Pt2Au (space group P-3m1), interstitial C
functional: r²SCAN
C–host binding energy for a single guest atom: -1.09 eV
relaxation volume of one C interstitial: 11.8 Å^3
difference in total cell magnetic moment (with minus without one interstitial C atom): 0.00 Bohr magnetons

Ti4TaC4 (space group I4/m), C self-interstitial
functional: r²SCAN
C–host binding energy for a single guest atom: 2.40 eV
relaxation volume of one C interstitial: 1.2 Å^3
difference in total cell magnetic moment (with minus without one interstitial C atom): 0.00 Bohr magnetons

ErNi2Al3 (space group P6/mmm), interstitial C atom
functional: r²SCAN
remark: 4f moments left out
C–host binding energy for a single guest atom: -1.45 eV
relaxation volume of one C interstitial: 7.1 Å^3
difference in total cell magnetic moment (with minus without one interstitial C atom): 0.00 Bohr magnetons

IrZn15 (space group P-6m2), interstitial C atom
functional: r²SCAN
remark: sensitive to the k-mesh
C–host binding energy for a single guest atom: -3.07 eV

hexagonal niobium disilicide, interstitial C atom
functional: r²SCAN
C–host binding energy for a single guest atom: -3.01 eV
relaxation volume of one C interstitial: 3.1 Å^3
difference in total cell magnetic moment (with minus without one interstitial C atom): 0.00 Bohr magnetons

Ti2AlN MAX phase, interstitial C atom
functional: r²SCAN
C–host binding energy for a single guest atom: -1.15 eV
relaxation volume of one C interstitial: 5.6 Å^3
difference in total cell magnetic moment (with minus without one interstitial C atom): 0.00 Bohr magnetons

Sc3InN2 (space group P63/mmc), interstitial C atom
functional: r²SCAN
C–host binding energy for a single guest atom: -2.34 eV
relaxation volume of one C interstitial: 4.8 Å^3
difference in total cell magnetic moment (with minus without one interstitial C atom): 0.00 Bohr magnetons

Pt2Mo-type VNi2 (space group Immm), interstitial C atom
functional: r²SCAN
C–host binding energy for a single guest atom: -0.33 eV
relaxation volume of one C interstitial: 7.3 Å^3
difference in total cell magnetic moment (with minus without one interstitial C atom): 0.00 Bohr magnetons

YZr3N4 (space group Pm-3m), interstitial C
functional: r²SCAN
remark: with one N atom pushed out of its site
C–host binding energy for a single guest atom: -3.08 eV
relaxation volume of one C interstitial: 12.3 Å^3

Zr6P2O (space group C2/m), interstitial C atom
functional: r²SCAN
C–host binding energy for a single guest atom: 2.25 eV
relaxation volume of one C interstitial: 4.0 Å^3
difference in total cell magnetic moment (with minus without one interstitial C atom): 0.00 Bohr magnetons

V3B2 (space group P4/mbm), interstitial C atom
functional: r²SCAN
C–host binding energy for a single guest atom: -1.19 eV
relaxation volume of one C interstitial: 7.5 Å^3
difference in total cell magnetic moment (with minus without one interstitial C atom): 0.00 Bohr magnetons

Sc3HfN4 (space group Cmmm), interstitial C atom
functional: r²SCAN
C–host binding energy for a single guest atom: -4.39 eV
relaxation volume of one C interstitial: 12.3 Å^3
difference in total cell magnetic moment (with minus without one interstitial C atom): 0.00 Bohr magnetons